Computed values

Nb₃N₂ (space group #12) | HSE06 | calculated band gap 0.00 eV
YAB (YAl₃(BO₃)₄) (space group #155) | r2SCAN | electronic permittivity by r2SCAN 3.08